[optB88-vdW] zirconium disulfide, isolated sheet, two layers, parallel, S over S: VBM depth below vacuum = 6.84 eV
[optB88-vdW] CaCl2, sheet, two layers, parallel, Cl over a deeper Cl: VBM depth below vacuum = 8.14 eV
[DFT-LDA] MoTe2, sheet, two layers, parallel, Te over a hollow (remark: doubtful): VBM depth below vacuum = 4.90 eV
[PBE+D3(BJ)] MoSSe, isolated sheet, two layers, parallel, Se over S (remark: doubtful): VBM depth below vacuum = 5.98 eV
[DFT-LDA] Bi2Se2Te, isolated sheet, two layers, parallel, Se over Bi: VBM depth below vacuum = 5.74 eV
[GGA-PBE] WSTe, isolated sheet, two layers, parallel, S over W (remark: doubtful): VBM depth below vacuum = 3.12 eV
[DFT-LDA] gallium(II) sulfide, isolated sheet, two layers, parallel, S over S: VBM depth below vacuum = 6.22 eV
[PBE+D3] cadmium chloride, isolated sheet: VBM depth below vacuum = 8.01 eV